vdW-DF3-opt2 run on TiPd7 in I4/mmm, (100) face, slab thickness = 9.7 Å (remark: doubtful: it includes the strain energy of another functional's geometry) finished: surface energy = 2.04 J/m2
DFT (PBEsol) run on Ca3PBr2Cl in P4/mmm finished: low-frequency dielectric constant = 11.5
r2SCAN+rVV10 run on ordered SiSe0.75S0.25 in P1 finished: SiSe–SiS mixing energy (Cmc21 endmembers as reference) = 3.058 meV/atom
DFT (PBEsol) run on Sc3Ru2Ir in P4/mmm, (110) face, slab thickness = 9.0 Å finished: D(E) averaged from about 0.2 eV below to about 0.2 eV above E_F = 0.835 states/eV per atom
vdW-DF run on BiGaO3 in Pcca, (001) face, slab thickness = 9.9 Å finished: computed bandgap energy = 2.00 eV
DFT (PBEsol) run on GeSi3C3Sn in Amm2 (remark: without LO-TO splitting) finished: maximum zone-center phonon frequency (no LO-TO splitting) = 756 cm⁻¹
DFT (PBEsol) run on tetragonal hafnia, Ce on the Hf site (Ce(Hf)), 1/8 substitution finished: computed max. energy gap near E_F = 2.145 eV, computed occupied-unoccupied gap = 2.145 eV; vs lab value: HfO2 (phase not stated): band gap = 6.0 eV (gate dielectric)
HSE06+D3(BJ) run on ThNI (thorium nitride iodide) in P4/nmm, ultrathin sheet, 3-layer finished: computed minimum direct band gap = 3.781 eV
PET-OMAD-S (machine-learned potential) run on RbNaSe in P4/nmm finished: second-order elastic constant C44 = 10.55 GPa, isotropic Poisson ratio (VRH) = 0.269, longitudinal wave velocity of the polycrystalline aggregate = 3.207 km s⁻¹, shear sound speed (polycrystalline) = 1.804 km s⁻¹, Debye temperature derived from elastic moduli = 191.4 K
r2SCAN meta-GGA run on BaMnP2Se8 in P-3, (10-10) face, slab thickness = 5.3 Å finished: largest atomic spin magnetic moment = 3.924 μ_B
DFT (PBEsol) run on MgHgZn2Te4 in R3m, neutral Zn monovacancy (V(Zn)) (site 2 of 2), cell size N_atoms = 32 (remark: doubtful) finished: total spin magnetic moment of the cell = 0.172 μ_B, largest atomic spin magnetic moment = 0.024 μ_B
DFT (PBEsol) run on SrAgCu in I-4m2, (100) face, slab thickness = 4.3 Å finished: work function φ = 3.34 eV
MEAM (force field) run on Mn2Fe2Co in Fmmm, (010) surface, 5.9 Å film finished: surface energy = 2.00 J/m2
MS0 run on Ag2ZnSiO4 in I-4, (100) face, slab thickness = 12.4 Å finished: VBM depth below vacuum = 6.32 eV
HISS run on Hf6Fe5Ni in Immm, (001) face, slab thickness = 19.8 Å finished: computed bandgap energy = 0.00 eV
rVV10 run on HfSe3 (hafnium triselenide) in P21/m, Ge on the Se site (Ge(Se)) (site 1 of 3), 1/24 substitution finished: D(E) averaged from about 0.4 eV below to about 0.4 eV above E_F = 0.183 states/eV per atom
HSE06 hybrid DFT run on SrAs in P-6m2, neutral Sr monovacancy (V(Sr)) (site 1 of 2), supercell size: 32 atoms, chemical potential limit: As-rich (remark: doubtful: it includes the strain energy of another functional's geometry) finished: formation energy E_f = 2.16 eV
DFT (PBEsol) run on Hf2CrRh in P4/mmm finished: D(E) averaged from about 0.2 eV below to about 0.2 eV above E_F = 0.732 states/eV per atom, average electron speed at the Fermi level = 2.974 10⁵ m/s, spin polarization near the Fermi level = -45.60 %, shear modulus (VRH average) = 72.34 GPa, E_Hill = 190.4 GPa, second-order elastic constant C11 = 258.1 GPa
DFT (PBEsol) run on InSnBr3 in R3c finished: computed minimum direct band gap = 1.483 eV
r2SCAN meta-GGA run on La2Rh4ZnGa3 in P-4m2, Al on the Zn site (Al(Zn)), 1/4 substitution finished: lattice parameter a = 4.318 Å, c-axis lattice parameter = 10.07 Å, average bond length at the dopant site (4 nearest neighbors) = 2.482 Å, lattice volume change on a per-atom basis = 0.092 %
HSE06 hybrid DFT run on KHI2 in I4/mcm, (100) face, slab thickness = 7.9 Å finished: computed minimum direct band gap = 5.048 eV
r2SCAN meta-GGA run on Zn3In2Ge3N8 in Cmm2, neutral native Ge interstitial (Ge(i)), cell size N_atoms = 32 finished: D(E) averaged from about 0.4 eV below to about 0.4 eV above E_F = 0.124 states/eV per atom
SCAN+rVV10 run on CdC2O4 in P21/c, P substituting for C, 1 in 8 (remark: doubtful: it includes the strain energy of another functional's geometry) finished: substitution energy E_sub = -0.57 eV
HSE12s run on VTa3NbC5 in R3m, neutral vanadium-on-Nb antisite defect, cell size N_atoms = 40 finished: D(E) averaged from about 0.4 eV below to about 0.4 eV above E_F = 0.312 states/eV per atom
OFR2 run on Mg3TaIr4 in P4/mmm, neutral Mg monovacancy (V(Mg)) (site 1 of 3), cell size N_atoms = 32 finished: D(E) averaged from about 0.4 eV below to about 0.4 eV above E_F = 0.346 states/eV per atom
optB88-vdW run on Ga3B3NAs5 in P2, Sn on the As site (Sn(As)) (site 1 of 3), 1/10 substitution finished: computed occupied-unoccupied gap = 0.000 eV
DFT-LDA run on Ba2Ga3Si in P-6m2, neutral Ba interstitial, 24-atom cell, from the pure elements (remark: doubtful: it includes the strain energy of another functional's geometry) finished: formation energy E_f = 1.52 eV
DFT (PBEsol) run on InNiBi in F-43m, (110) face, slab thickness = 11.2 Å finished: work function φ = 4.28 eV
r2SCAN meta-GGA run on Rb2LiAlH6 in Fm-3m, (110) surface, 11.3 Å film finished: computed minimum direct band gap = 2.762 eV
DFT (PBEsol) run on Ti2V2Mn in I4/mmm finished: D(E) averaged from about 0.2 eV below to about 0.2 eV above E_F = 1.324 states/eV per atom
r2SCAN meta-GGA run on Zr5TiPt4Ni2 in Pm finished: D(E) averaged from about 0.4 eV below to about 0.4 eV above E_F = 0.723 states/eV per atom
DFT-LDA run on SrAuP in P-6m2 finished: D(E) averaged from about 0.2 eV below to about 0.2 eV above E_F = 0.162 states/eV per atom